compound & case & method & remark & result \\
\hline
clean (010) face of orthorhombic NiSi (Pnma, shortest axis b) & C atom (in C2F3O; bonded to O and C, and to Si and Ni of the surface) of reacted CF3COOH (split into OH (on Si) and C2F3O (on Ni and Si)), coverage = 0.89/nm2 & PBEsol ΔSCF on r2SCAN+rVV10 geometries & its lab check passed, but had no case like this; the thin slab distorts; the surface is metastable, as it has a lower form; other products may be lower & C 1s core-level binding energy relative to E$_F$ (calibrated against one experimental peak) 284.64 eV \\
(101)-oriented α-cristobalite SiO$_2$ with a single-silanol surface concentration of 4.9 × 10¹⁴ cm⁻² & C atom (in C7H9O2Si; bonded to 3 H and O) of the adsorbed product of the step O-SiPh(OMe)2* + H2O → O-SiPh(OH)(OMe)* + MeOH (earlier: SiPh(OMe)3 binds at O-H and loses OMe as MeOH), coverage = 0.61/nm2 & PBEsol ΔSCF on r2SCAN+rVV10 geometries & its lab check passed, but had no case like this; the product may have lower forms & C 1s XPS binding energy referred to the vacuum level of the surface before adsorption and calibrated to a single measured peak 291.90 eV \\
bare W(110) & C atom (in C5MoO5; bonded to O and Mo, and to 3 W of the surface; C-O 1.31 Å, C-Mo 2.17 Å, C-surface W 2.20 to 2.32 Å) of the adsorbed product of the step Mo(CO)6 → Mo(CO)5* + CO*, coverage 0.88 per nm² & r2SCAN ΔSCF on r2SCAN+rVV10 geometries & its lab check passed, but had no case like this; the product may have lower forms & C 1s core-level binding energy relative to E$_F$ (calibrated against one experimental peak) 284.57 eV \\
clean Ir(111) surface & C atom (bonded to 3 H and C; one of 2 alike) of intact adsorbed AlMe2(OiPr), coverage = 0.98/nm2 & r2SCAN ΔSCF on r2SCAN+rVV10 geometries & its lab check passed, but had no case like this; partly dissociated, with a bond stretched by over 18% & C 1s core-level binding energy relative to E$_F$ (calibrated against one experimental peak) 284.31 eV \\
Si(100)-(2×1), with one OH and one H on each dimer, and every OH on the same side of the row & C atom (in C9H24HfN3; bonded to 2 H, N and C; one of 3 alike) of the adsorbed product of the step O-H* + Hf(NEtMe)4 → O-Hf(NEtMe)3* + HNEtMe, coverage 0.85 per nm² & PBEsol ΔSCF on r2SCAN+rVV10 geometries & its lab check passed, but had no case like this; the product may have lower forms & C 1s XPS binding energy referred to the vacuum level of the surface before adsorption and calibrated to a single measured peak 290.02 eV \\
bare Mo(110) & C atom (in C5H4; bonded to H and 2 C, and to Mo of the surface; one of 2 alike) of the adsorbed product of the step C5H5* → C5H4* + H* (earlier: Cp is adsorbed alone), coverage 0.89 per nm² & PBEsol ΔSCF on r2SCAN+rVV10 geometries & its lab check passed, but had no case like this; the product may have lower forms & C 1s core-level binding energy relative to E$_F$ (calibrated against one experimental peak) 284.72 eV \\
(2×2)-O_hcp/Ru(0001) at θ_O = 0.25 & C atom (bonded to 4 C) of intact adsorbed tBuCOOH, coverage = 0.99/nm2 & PBEsol ΔSCF on r2SCAN+rVV10 geometries & its lab check passed, but had no case like this; the hole is probably overscreened in this small cell & C 1s core-level binding energy relative to E$_F$ (calibrated against one experimental peak) 285.63 eV \\
gaseous chlorodimethylgallium (GaMe2Cl) & C atom (bonded to 3 H and Ga; one of 2 alike), free molecule & PBEsol ΔSCF on r2SCAN+rVV10 geometries & its lab check passed, but lacked some of these elements & carbon 1s ionisation energy referred to the vacuum level and calibrated against one measured line 290.31 eV; C 1s chemical shift referenced to the carbon atom bonded to 4 H in the free CH$_4$ molecule -0.53 eV \\
bare Ge(100) in the p(2×2) buckled-dimer reconstruction & C atom (bonded to O and 2 C, and to Ge of the surface) of intact adsorbed acetylacetone (enol), coverage = 0.78/nm2 & HSE06 ΔSCF on r2SCAN+rVV10 geometries & - & C 1s XPS binding energy referred to the vacuum level of the surface before adsorption and calibrated to a single measured peak 290.31 eV \\
gaseous (benzene)(1,3-cyclohexadiene)ruthenium (Ru(C6H6)(chd)) & C atom (bonded to H, 2 C and Ru; C-C 1.43 to 1.52 Å, C-Ru 2.16 Å; one of 2 alike), free molecule & HSE06 ΔSCF on r2SCAN+rVV10 geometries & its lab check passed, but lacked some of these elements & carbon 1s ionisation energy referred to the vacuum level and calibrated against one measured line 289.12 eV; C 1s chemical shift referenced to the carbon atom bonded to 4 H in the free CH$_4$ molecule -1.72 eV \\
hydroxyl-covered monoclinic HfO$_2$(-111) with OH densities of 2.3 nm⁻² (terminal) and 2.3 nm⁻² (bridging) & C atom (in C7H9Ru; bonded to 2 H and 2 C) of the adsorbed product of the step O-H* + Ru(EtCp)2 → O-Ru(EtCp)* + EtCpH, coverage = 0.76/nm2 & r2SCAN ΔSCF on r2SCAN+rVV10 geometries & its lab check passed, but had no case like this; the product may have lower forms & C 1s XPS binding energy referred to the vacuum level of the surface before adsorption and calibrated to a single measured peak 290.27 eV \\
amorphous Si$_3$N$_4$ surface with 4.3 NH$_2$ and 4.3 NH groups per nm² & C atom (in C6H10; bonded to 2 C, and to N of the surface) of reacted 3-hexyne (inserted into a surface Si-N bond), coverage = 0.86/nm2 & PBEsol ΔSCF on r2SCAN+rVV10 geometries & its lab check passed, but had no case like this; one small patch, and a learned potential made the glass; the surface is metastable, as it has a lower form; other products may be lower & C 1s XPS binding energy referred to the vacuum level of the surface before adsorption and calibrated to a single measured peak 289.23 eV \\